DFT-LDA gives ZrTi₄Se₁₀ [P3̄m1, trigonal] (+1.5% shear strain between [1-100] and [11-20]) a density of states within about 0.4 eV of the Fermi level of 0.396 states/eV per atom.
DFT (PBEsol) predicts that V2TaNbO8 [Cmm2] (spins alternating (110) planes) has a density of states within about 0.4 eV of the Fermi level of 0.556 states/eV per atom, a largest spin moment on one atom of 1.436 μB and an energy relative to the ferromagnetic start of 162.3 meV per V atom.